- H_i in a-In-Zn-O (In:Zn = 2:1), charge +1, as a hydroxyl whose O is bonded to Zn at 2.08 Å, In at 2.24 Å, In at 2.25 Å, with the next O 1.65 Å from H: r²SCAN (remark: a learned potential made the glass; this method's wavenumbers just missed their lab check) harmonic O-H stretch wavenumber 2881 cm-1, O-H bond length 1.008 Å, Bader charge of H 0.62 e
- single Al vacancy on Zr3Al(110) (L1_2 phase, Al/Zr termination), ideal cut, lowest-energy termination: PBEsol (remark: not checked against measurements; this ideal face wouldn't be stable in equilibrium) effective formation energy (against the bulk, stoichiometric crystal at 300 °C) 0.08 eV
- methylated amorphous SiO2 (a model of SiOCH), with 2.8 Si-CH3 and 1.4 OH per nm², carrying the product of O-H* + Ru(dmbd)(CO)3 → O-Ru(CO)3(dmbd·H)*, H2 adsorbed, 1.45 nm² cell, gas at 10 Pa: transition-state theory on ωB97M-V//r2SCAN+rVV10 (remark: not checked against measurements; one patch of a glass that a learned potential made; the slab may have a lower form) log10 of the equilibrium fractional coverage by the intact molecule, ignoring reactions (250 °C) -7.5
- gas-phase reaction cyclo[C(CH2CH3)CH2CH2CH2CH] → cyclo[C(CH2CH3)CH2CH2CHCH] + H: r2SCAN+rVV10//PBE0-D3(BJ) (remark: not checked against measurements) reaction enthalpy at 298 K 322.8 kJ/mol
- tetragonal polymorph of ZrO2 (P42/nmc) with 6.25% of its cation sites taken by Y and 6.25% by Nb, clamped to the polar phase's (001) plane at 0% biaxial strain, in its own lowest orientation, one quasi-random Zr28Y2Nb2O64 cell: r²SCAN (remark: the same calculation in r2SCAN+rVV10 missed its lab check) energy relative to the polar Pca21 film 17.4 meV per formula unit
- Ga_i in amorphous AlN, charge +3, mean over cells' lowest sites: r²SCAN (remark: a learned potential made the glass) Bader charge of Ga 1.60 e, net spin moment 0 μB
- O_i in a-InGaZnO4 (quench rate 3 K/ps), at a site where it rests at charge 0 as a peroxide ion, with O bonded to Ga at 2.02 Å, In at 2.22 Å, and O bonded to In at 2.16 Å, In at 2.24 Å: HSE06 (remark: a learned potential made the glass; not checked against measurements, and a related check on crystals missed; a single hole may be bound too weakly; one site in one model) effective correlation energy U -0.51 eV
- H diffusing outward at the Rh(110) surface, 1.6 H atoms/nm², from its most stable site 2.15 to 4.3 Å deep to that up to 2.15 Å deep, no tunneling: rev-vdW-DF2 + harmonic transition-state theory log10 of the rate constant in s⁻¹ (200 °C) 8.1, log10 of the rate constant in s⁻¹ (300 °C) 8.9, log10 of the rate constant in s⁻¹ (400 °C) 9.5
- SnO2 (P42/mnm) with Bi on 4.17% of the Sn sites (1.1×10²¹ cm⁻³), periodic array of neutral dopants, at the undoped r2SCAN lattice, no spin-orbit coupling: r²SCAN (remark: not checked against measurements; its carriers are neither clearly free nor bound) computed mean energy of the majority-spin impurity band in the gap (above the valence band edge) 1.41 eV, computed bottom of the majority-spin impurity band in the gap (above the valence band edge) 1.00 eV, computed top of the majority-spin impurity band in the gap (above the valence band edge) 1.51 eV, filling of the majority-spin impurity band in the gap 94 %, share on Bi of the majority-spin impurity band in the gap 30 %, share on Bi's neighbors of the majority-spin impurity band in the gap 47 %
- single Sc atom on free-standing graphene with a 3-atom vacancy cluster (trivacancy): HSE06+rVV10 on r2SCAN+rVV10 geometries (remark: not checked against measurements; leaving the opening costs more) barrier to pass through the sheet from where it lands 0.04 eV
- wurtzite GaN alloyed with Gd at 16.7% of the cation sites, stress-free, one quasi-random Ga40Gd8N48 cell, single domain: r2SCAN+rVV10 (remark: this method missed its lab check) piezoelectric constant d33 6.6 pm/V, piezoelectric constant d31 -3.2 pm/V, piezoelectric constant d15 -4.9 pm/V, piezoelectric constant d33,f of a clamped film (along c) 4.17 pm/V
- HfO2 (Pca2₁), (001) film at +2% biaxial strain: G0W0@r2SCAN on r2SCAN+rVV10 geometries (remark: not checked against measurements) computed band gap 6.44 eV
- cubic palladium (Pd) in Fm-3m, cubic, 1/2⟨110⟩ dislocation of 60° character, Burgers vector 1/2⟨110⟩, line along ⟨110⟩, glide plane (111), dipole array with cores 24 Å apart: PBEsol (remark: not checked against measurements) line energy (core and elastic parts) 0.641 eV/Å, prelogarithmic elastic factor 0.319 eV/Å, excess volume per unit length 2.5 Å³/Å
- Y adatom on free-standing monolayer 2H-MoTe2: r2SCAN+rVV10 (remark: such values missed their lab check) transition level above valence band (+2/+1) -0.02 eV, transition level below conduction band (+2/+1) 1.19 eV, transition level relative to the vacuum level (+2/+1) -5.09 eV, transition level above valence band (+1/0) 0.71 eV, transition level below conduction band (+1/0) 0.46 eV, transition level relative to the vacuum level (+1/0) -4.36 eV
- Ta(CH3O)4 on Si-terminated TaSi2(10-12): rev-vdW-DF2 shortest bond from adsorbate Ta to surface Ta 2.88 Å, shortest bond from adsorbate Ta to surface Si 2.98 Å, shortest bond from adsorbate O to surface Si 1.74 Å, longest Ta-O bond length within the adsorbate 2.27 Å, longest C-O bond length within the adsorbate 1.44 Å
- reaction NO* → N* + O* on Sc/Si-terminated ScSi(010) (axes c < a < b): harmonic transition-state theory on rev-vdW-DF2 (remark: this method missed its lab check on barriers) log10 of the forward rate constant in s⁻¹ (200 °C) 12.9, log10 of the forward rate constant in s⁻¹ (300 °C) 12.9, log10 of the forward rate constant in s⁻¹ (400 °C) 12.9
- amorphous Si3N4 surface with 4.3 NH2 nm⁻² and 4.3 NH nm⁻², TiCl4 adsorbed on a full inhibitor layer of acetylacetone (enol) (bound by Hacac + NH2* → C5H7O2* + NH3; 3.4 per nm²), less one molecule per cell,, 1.16 nm² cell: r2SCAN+rVV10 (remark: not checked against measurements; one patch of a glass that a learned potential made; the slab has a lower form) molecular adsorption energy (negative if bound) -1.12 eV
- β-Ga2O3 in C2/m, interstitial C, charge +3, spin 1/2, about Cs symmetry, nucleus: C with 3 O at 1.35 to 1.37 Å, part of the defect and with the most spin: PBEsol on HSE06 geometries (remark: this charge is never the stable one) isotropic ¹³C hyperfine coupling a 273 MHz, axial ¹³C hyperfine coupling b (A∥ = a + 2b) 52.0 MHz, net spin on the atom (in its Voronoi cell) 0.477 electrons
- MgO(100), bare before modification, with each of 2.8 O per nm² replaced by 2 F, 1.41 nm² cell: r2SCAN+rVV10 (remark: a rebuilt layer, which a real surface needn't reach) number of broken back bonds in the cell 1
- orthorhombic Ca2MgPt2 in Immm, orthorhombic: PBEsol + Boltzmann transport (remark: the same calculation in r2SCAN missed its lab check) phonon-limited resistivity at 673 K (along a) 17.9 μΩ cm, phonon-limited resistivity at 673 K (along b) 18.5 μΩ cm, phonon-limited resistivity at 673 K (along c) 27.6 μΩ cm, phonon-limited resistivity at 673 K (averaged over directions) 20.5 μΩ cm
- amorphous Al2O3 with 7.2×10¹⁴ OH/cm², HfCl4 adsorbed, 1.11 nm² cell, gas at 10 Pa: transition-state theory on rev-vdW-DF2//r2SCAN+rVV10 (remark: not checked against measurements; includes a surface proton's move; one patch of a glass that a learned potential made; the slab has a lower form) log10 of the equilibrium fractional coverage by the intact molecule, ignoring reactions (250 °C) 0.0
- wurtzite ZnO alloyed with Cd at 25% of the cation sites, (0001) film at +3% biaxial strain, one quasi-random Zn36Cd12O48 cell: r²SCAN (remark: not checked against measurements) lattice constant a 3.430 Å, lattice constant c 5.117 Å
- rutile TiO2 with 1 Si for Ti in 8 formula units, (110) film at +2% biaxial strain, space group C2, the ideal rutile cell's axes a ≤ b: r2SCAN+rVV10 (remark: this method missed its lab check; functionals disagree on how polar it is; for one orientation of the dopants; the cell is polar, so this may be a frozen ferroelectric's response; r2SCAN+rVV10 missed a lab check of how strain shifts anatase's soft mode; undoped rutile TiO2 comes out much too soft) soft-mode frequency along a 130 cm-1, soft-mode frequency along b 130 cm-1, soft-mode frequency along c 27 cm-1, soft-mode share of the ionic permittivity along a 0.27, soft-mode share of the ionic permittivity along b 0.27, soft-mode share of the ionic permittivity along c 0.29
- dissociative (e,2e) reaction of gas-phase MnF3 leading to neutral MnF2 and the F⁺ ion: CCSD(T)//ωB97X-D3(BJ) (remark: not checked against measurements) thermochemical threshold energy at 0 K 20.38 eV
- gas-phase dissociative electron attachment e⁻ + HfCpMe3 → HfMe3 + Cp⁻: r2SCAN-D4//ωB97X-D3(BJ) (remark: not checked against measurements) thermochemical threshold energy at 0 K 2.79 eV
- Mn substituting for Ni at the Σ3 (111)[1-10] symmetric tilt grain boundary in CsCl-type NiAl, one solute atom per 0.57 nm²: RPBE (remark: not checked against measurements) segregation energy from a substitutional site in bulk NiAl (negative if bound) (most stable site) -0.30 eV
- Si in place of C close to the boundary between the SiO2 film and the 4H-SiC(11-20) substrate, 0.3 Å into the 4H-SiC from interface 2, at a site bonded to 1 O + 3 Si, Fermi level at the VBM of 4H-SiC, against Si and graphite: HSE06 (remark: one site in one model; includes a wider rearrangement of the stack; its depth differs with its charge; not checked against measurements) formation energy (charge +2) -1.21 eV, formation energy (charge -1) 5.22 eV
- a single Cu adatom on Ge(100)-(2×1), with one H on each dimer atom: r2SCAN+rVV10 distance to the nearest H atom (at the easiest hop's saddle) 2.13 Å, height above the clean surface's outermost atom (at the easiest hop's saddle) -1.88 Å, Bader charge (at the easiest hop's saddle) 0.16 e, magnitude of its Hirshfeld spin moment (at the easiest hop's saddle) 0.18 μB
- defect complex of Sn_Zn and H near the interface of amorphous Al2O3 on amorphous InGaZn4O7, 0.3 Å into the amorphous InGaZn4O7 from interface 1: r²SCAN (remark: one site in one model; its depth differs with its charge; not checked against measurements) passivation reaction energy (negative if exothermic) exchanging atoms with H2 molecules (Fermi level at mid-gap of amorphous InGaZn4O7) -0.98 eV
- Pt(111) with 5.6 Cl per nm² on its terrace, etch step *PtCl2 + *Cl → PtCl3(g) (the Pt is an adatom, and takes Cl from the terrace), 1.07 nm² cell: RPBE//r2SCAN+rVV10 (remark: not checked against measurements; its electronic state is in doubt) reaction energy (to the adsorbed products, before desorption) -0.36 eV, reaction energy (to the adsorbed product in its lowest form found) -0.54 eV
- dissociative attachment process e + WCl3Br → Br + WCl3⁻ in the gas phase: B2GP-PLYP-D3(BJ)//ωB97X-D3(BJ) (remark: not checked against measurements) thermochemical threshold energy at 0 K 1.62 eV
- carbon at the Σ19 (331)[1-10] symmetric tilt grain boundary in face-centered cubic copper, one solute atom per 1.11 nm²: r²SCAN (remark: not checked against measurements) free-surface segregation energy from an interstitial site in bulk Cu (negative if bound) (solute at its most stable site on either fracture surface) -0.63 eV